First-principles data

| Formula | Case | Functional | Remark | Mean initial-state C 1s binding-energy shift (relative to the mean line inside the 4H-SiC) [eV] | Lowest initial-state C 1s binding-energy shift (relative to the mean line inside the 4H-SiC) [eV] | Highest initial-state C 1s binding-energy shift (relative to the mean line inside the 4H-SiC) [eV] |
|---|---|---|---|---|---|---|
| 4H-SiC/SiO₂ heterostructure formed on the polar faces | model's 5 C atoms bonded to three Si and one H in the 4H-SiC in a stack | PBEsol on HSE06 geometries | atoms' shifts narrowly missed their lab check; one small model of the interface | -0.07 | -0.29 | 0.54 |